DFT results

[HSE06] Sc6InGaN8 (Immm) (remark: doubtful: it includes the strain energy of another functional's geometry): ΔE_mix vs. Cmmm Sc₃InN₄ and Cmmm Sc₃GaN₄ = 7.552 meV atom⁻¹